S4 Ti5 in I4/m, No. 87 by r2SCAN -> mean Bader atomic volume of titanium 10.9 Å^3, mean Bader atomic volume of sulfur 23.3 Å^3
La5Te6 in C2/m by r2SCAN+rVV10 -> mean Bader atomic volume of lanthanum 24.4 Å^3, mean Bader atomic volume of tellurium 45.9 Å^3
Ba3Au2Sn4 in C2/m by r2SCAN -> 5p orbital population per Sn atom (occupied states) 3.4, barycentre of the filled part of the Sn 5p band referenced to the Fermi energy -2.07 eV
Am1 Fe2 O9 Ra3 in P-3m1, No. 164 by r2SCAN+U -> V$_{zz}$ at the Fe nucleus 1.69 ×10²¹ V/m², EFG asymmetry parameter η at the Fe site 0.00
Ir2 Mg2 Pt1 Y3 Zn1 in Amm2, No. 38 by r2SCAN -> stiffness matrix element C$_{11}$ 133 GPa, stiffness matrix element C$_{12}$ 89.4 GPa, stiffness matrix element C$_{13}$ 91.0 GPa, stiffness matrix element C$_{22}$ 147 GPa, stiffness matrix element C$_{23}$ 73.2 GPa, stiffness matrix element C$_{33}$ 139 GPa
Ge1 Rh1 Ru1 V1 in I-4m2, No. 119 by r2SCAN -> 3d orbital population per V atom (occupied states) 3.8, barycentre of the filled part of the V 3d band referenced to the Fermi energy -2.49 eV, 4d orbital population per Ru atom (occupied states) 7.5, barycentre of the filled part of the Ru 4d band referenced to the Fermi energy -2.82 eV, 4d orbital population per Rh atom (occupied states) 8.3, barycentre of the filled part of the Rh 4d band referenced to the Fermi energy -3.34 eV
Cu2 Mg1 Zn10 in Fmmm, No. 69 by r2SCAN -> mean Bader atomic volume of magnesium 6.8 Å^3, mean Bader atomic volume of copper 13.8 Å^3, mean Bader atomic volume of zinc 15.3 Å^3
B2 Rh5 Sb1 Sc2 in P4/mbm, No. 127 by r2SCAN -> unscreened Drude plasma frequency ħω_p 3.70 eV, minimum Drude plasma frequency over polarization directions 2.04 eV, lowest-energy plasmon 13.13 eV, solar absorptance of an opaque sample 47 %, visible light transmission (VLT) through a 10 nm film 25 %, energy width ΔE of the hyperbolic window 0.00 eV
Nb2V4Ga3N3 in C2/c by r2SCAN -> computed band gap 0.0 eV
Ca2EuSbO6 in Pc by r2SCAN shifted to the HSE06 gap -> direct absorption onset at α = 1 μm⁻¹ 3.20 eV, computed offset of the absorption onset above the band gap 0.05 eV, direct absorption onset at α = 10 μm⁻¹ 3.26 eV, coefficient of direct absorption for 589 nm light 0.00 per μm, ideal solar cell efficiency for a 0.5 μm thick absorber with direct absorption only 2.7 %
Ca3 Ga1 Zn2 in P4/mmm, No. 123 by r2SCAN -> bulk modulus K 39 GPa
Al2 Mg2 Tm3 in Cmmm, No. 65 by r2SCAN -> V$_{zz}$ at the Mg nucleus 0.18 ×10²¹ V/m², EFG asymmetry parameter η at the Mg site 0.92, magnitude of the Mg quadrupole coupling constant 0.854 MHz, highest nuclear quadrupole resonance frequency of magnesium 0.229 MHz, V$_{zz}$ at the Al nucleus 2.09 ×10²¹ V/m², EFG asymmetry parameter η at the Al site 0.20
Cs3 Sb1 Se4 in Pnma, No. 62 by r2SCAN+rVV10 shifted to the HSE06 gap -> n (E ∥ a, λ = 589 nm) 2.31, refractive index at 589 nm for light polarized along b 2.29, index of refraction for c-polarized light (589 nm) 2.21
Co1 Ga2 Sc2 in C2/m, No. 12 by r2SCAN -> stiffness matrix element C$_{11}$ 151 GPa, stiffness matrix element C$_{12}$ 66.1 GPa, stiffness matrix element C$_{13}$ 58.4 GPa, stiffness matrix element C$_{22}$ 114 GPa, stiffness matrix element C$_{23}$ 91.2 GPa, stiffness matrix element C$_{33}$ 138 GPa
P2 Se1 Y4 in R-3m, No. 166 by r2SCAN+rVV10 -> bulk modulus K 72 GPa
Eu2 O8 P2 Sr1 in R-3m, No. 166 by r2SCAN shifted to the HSE06 gap -> direct absorption onset at α = 1 μm⁻¹ 3.77 eV, computed offset of the absorption onset above the band gap 0.02 eV, direct absorption onset at α = 10 μm⁻¹ 4.02 eV, coefficient of direct absorption for 589 nm light 0.00 per μm, ideal solar cell efficiency for a 0.5 μm thick absorber with direct absorption only 0.4 %
In1 Ni4 Pt1 in F-43m, No. 216 by r2SCAN -> atomic volume 13 Å³/atom
C$_{15}$H$_{17}$N$_3$O in P-1, No. 2 by r2SCAN+rVV10 -> energy above hull (E$_{hull}$) 157 meV/atom, cohesive energy E$_c$ 4.90 eV per atom, density ρ 1.40 g/cm^3
Cs2 Pd2 Se4 U1 in C2/m, No. 12 by r2SCAN+rVV10 -> barycentre of the filled part of the U 5f band referenced to the Fermi energy -0.82 eV, 4p orbital population per Se atom (occupied states) 4.6, barycentre of the filled part of the Se 4p band referenced to the Fermi energy -3.14 eV
La2 Pd1 Sn4 in Amm2, No. 38 by r2SCAN -> intraband plasma frequency 3.60 eV, RMS Fermi velocity 5.96 ×10⁵ m/s, ρ$_{0λ}$ product 24.0 ×10⁻¹⁶ Ω m², lowest plasma frequency ω$_p$ 2.45 eV, largest intraband plasma frequency 4.15 eV, ρλ product along the best axis 19.4 ×10⁻¹⁶ Ω m²
Mn1 Pt12 Sn3 in P4/mmm, No. 123 by r2SCAN -> mean Bader atomic volume of manganese 9.7 Å^3, mean Bader atomic volume of platinum 17.1 Å^3, mean Bader atomic volume of tin 13.5 Å^3
HfTiSnC in P63mc by r2SCAN -> unscreened Drude plasma frequency ħω_p 4.86 eV, minimum Drude plasma frequency over polarization directions 3.41 eV, lowest-energy plasmon 16.96 eV, solar absorptance of an opaque sample 47 %, visible light transmission (VLT) through a 10 nm film 26 %, energy width ΔE of the hyperbolic window 0.00 eV
Y3Ag3ZrSe8 in R-3m by r2SCAN+rVV10 -> dE_g/dP -40.4 meV/GPa, computed change in band gap per unit volumetric strain 2.26 eV, computed direct-gap volume deformation potential a$_V$ 2.23 eV, B 56.1 GPa
Ca4 La1 Pd5 in P4/mmm, No. 123 by r2SCAN -> N_3d(E$_F$) of Ca in states/(eV·Ca atom) 0.23, N_5d(E$_F$) of La in states/(eV·La atom) 0.54, N_4f(E$_F$) of La in states/(eV·La atom) 0.066, N_4d(E$_F$) of Pd in states/(eV·Pd atom) 0.11
Hf2 N3 Y1 in Immm, No. 71 by r2SCAN -> N(E$_F$) 0.24 per eV per atom
C$_{10}$H$_{18}$N$_8$NiO$_2$ in P-1, No. 2 by r2SCAN+rVV10 -> 2p orbital population per N atom (occupied states) 3.3, N 2p-band center vs. VBM (occupied states) -5.55 eV, 1s orbital population per H atom (occupied states) 0.7, H 1s-band center vs. VBM (occupied states) -6.17 eV
Co6 Fe5 Mn1 in Immm, No. 71 by r2SCAN -> log-log slope of magnetic moment versus volume 0.33, B 198 GPa
Mg5 Ni1 Rh4 in P4/mmm, No. 123 by r2SCAN -> B 120 GPa
Ga1 Li1 Sr1 in I4/mmm, No. 139 by r2SCAN -> absorptive part of the interband relative permittivity at 3 eV 6.0, absorptive part of the interband relative permittivity at 5 eV 3.6
Ag1 In2 Zn1 in Amm2, No. 38 by r2SCAN -> atomic volume 21 Å³/atom
ordered Rb$_{0.4}$K$_{0.6}$Br in C2/m, No. 12 by r2SCAN+rVV10 -> energy above hull (E$_{hull}$) 44 meV/atom, cohesive energy E$_c$ 3.12 eV per atom, density ρ 3.04 g/cm^3
SrYPt2P2 in P-3m1 by r2SCAN -> intraband plasma frequency 4.05 eV, RMS Fermi velocity 8.52 ×10⁵ m/s, ρ$_{0λ}$ product 26.0 ×10⁻¹⁶ Ω m², lowest plasma frequency ω$_p$ 0.57 eV, largest intraband plasma frequency 4.94 eV, ρλ product along the best axis 17.4 ×10⁻¹⁶ Ω m²